Computed values

According to DFT-r2SCAN, an O atom (bonded to 2 Ga and 1 Zn; 3.32 Å from the defect) at an O vacancy holding one H (charge -1; as H on metal; the missing O was bonded to 2 In and 1 Ga; nearest metals In at 1.9 Å, In at 2.5 Å, Ga at 3.1 Å, Ga at 3.7 Å and Ga at 3.8 Å) in amorphous InGaZnO4 (remark: such values missed their lab check; a learned potential made the glass; it may ionize in a larger cell; metals trap two of the electrons, and in HSE06 such forms are almost never as stable as charge +1; the sign means little, as η is near 1) has a ¹⁷O quadrupole coupling C_Q (eQV_zz/h) of 5.01 MHz and an asymmetry ηQ of the quadrupole coupling tensor of 0.97.